## triclinic BiCuNi$_{2}$O$_{6}$ [P$\bar{1}$, triclinic]
r2SCAN+U+rVV10 results
density ρ: 7.84 g/cm3
formation energy ΔE$_{cp}$ relative to the most competing phases: 77 meV/atom

## cubic Mn$_{3}$Be$_{3}$C [Fd$\bar{3}$m, cubic]
r2SCAN results
density ρ: 5.15 g/cm3
formation energy ΔE$_{cp}$ relative to the most competing phases: 31 meV/atom
atomisation energy per atom: 4.26 eV per atom
DOS at E$_{F}$: 0.35 per eV per atom

## TiCrB4 [R-3m]
r2SCAN results
density ρ: 4.83 g/cm3
atomisation energy per atom: 6.19 eV per atom
DOS at E$_{F}$: 0.275 per eV per atom

## Sc29Ta8Ag38Al5 [P4/mmm]
r2SCAN results
density ρ: 7.65 g/cm3
formation energy ΔE$_{cp}$ relative to the most competing phases: 18 meV/atom
atomisation energy per atom: 4.11 eV per atom
DOS at E$_{F}$: 0.55 per eV per atom

## monoclinic Ta$_{4}$Ge [P2, monoclinic]
r2SCAN results
density ρ: 14.94 g/cm3
formation energy ΔE$_{cp}$ relative to the most competing phases: 121 meV/atom
atomisation energy per atom: 7.29 eV per atom
DOS at E$_{F}$: 0.61 per eV per atom

## monoclinic Cs$_{3}$MgInSn$_{3}$ [P2$_{1}$/m, monoclinic]
r2SCAN results
density ρ: 3.98 g/cm3
formation energy ΔE$_{cp}$ relative to the most competing phases: 30 meV/atom
atomisation energy per atom: 2.31 eV per atom

## trigonal MnPdTeO$_{6}$ [P312, trigonal]
r2SCAN+U results
density ρ: 6.27 g/cm3
formation energy ΔE$_{cp}$ relative to the most competing phases: 19 meV/atom

## monoclinic Y$_{2}$PtP$_{2}$S [Cm, monoclinic]
r2SCAN+rVV10 results
density ρ: 6.50 g/cm3
formation energy ΔE$_{cp}$ relative to the most competing phases: 254 meV/atom
atomisation energy per atom: 5.65 eV per atom
DOS at E$_{F}$: 0.20 per eV per atom

## orthorhombic K$_{2}$TiO$_{2}$Te [Cmcm, orthorhombic]
r2SCAN+rVV10 results
density ρ: 3.36 g/cm3
formation energy ΔE$_{cp}$ relative to the most competing phases: 87 meV/atom
atomisation energy per atom: 4.71 eV per atom

## CsSmSe2 [R-3m]
r2SCAN+rVV10 results
density ρ: 5.52 g/cm3
formation energy ΔE$_{cp}$ relative to the most competing phases: -95 meV/atom

## ScFe [R-3m]
r2SCAN results
density ρ: 4.93 g/cm3
formation energy ΔE$_{cp}$ relative to the most competing phases: 31 meV/atom
atomisation energy per atom: 4.44 eV per atom
DOS at E$_{F}$: 0.82 per eV per atom

## monoclinic Al$_{2}$MoTe$_{4}$ [C2/m, monoclinic]
r2SCAN+rVV10 results
density ρ: 4.75 g/cm3
formation energy ΔE$_{cp}$ relative to the most competing phases: 61 meV/atom
atomisation energy per atom: 3.75 eV per atom
DOS at E$_{F}$: 0.22 per eV per atom